Calculated properties

At the r2SCAN+rVV10 level, the ligand transfer F* + Al(CH3)3 → CH3* + AlF(CH3)2, which hands CH3 to a top Hf atom (originally bonded to 5 F and 3 O; already with 2 CH3 in place of as many F) on fluorinated monoclinic HfO2(-111), with 18.3 F per nm² (1.31 nm² cell) (remark: a surface atom is also pulled from its site; the starting surface has a lower form; the surface is metastable, as it has a lower form) shows a new carbon–hafnium bond length in the product of 2.17 angstrom.